Calculated properties

Compound  System  Functional  Shortest distance from the molecule's O to the surface's Mo [Å]  Height of the precursor's Mo above the undisturbed layer's top heavy atom [Å]  Net Bader charge of the adsorbed molecule [e]
bare Mo(110)  Mo(CO)6 adsorbed on a full inhibitor layer of pivalic acid (bound by tBuCOOH → C5H9O* + O* + ½ H2; 2.6 per nm²), less one molecule per cell,, 1.54 nm² cell  r2SCAN+rVV10  2.22  1.3  -0.15